| crystal | space group | case | functional | remark | result |
|---|---|---|---|---|---|
| Cu2Sb-type MnAlGe | P4/nmm | (001) surface, 5.8 Å film | PBEsol | - | near-Fermi-level density of states (DOS, window half-width ≈ 0.2 eV) 0.443 states/eV per atom; spin polarization ratio near the Fermi energy 25.43 %; maximum site-projected spin moment 2.152 μB |
| C15 Ir2Y | Fd-3m, No. 227 | Zr_Y, dopant: Zr, 25% | rSCAN | doubtful: the average over energy may be far from the value at the Fermi level itself, and can even change the other way | near-Fermi-level density of states (DOS, window half-width ≈ 0.4 eV) 0.710 states/eV per atom |
| (010) GaAl2In3N6 surface | Cm, No. 8 | 5.0 Å slab | PBE0@PBE | - | calculated energy gap 2.26 eV |
| Ti2AlC MAX phase | P63/mmc | (10-10) surface, 8.0 Å film | PBE | - | near-Fermi-level density of states (DOS, window half-width ≈ 0.2 eV) 0.702 states/eV per atom |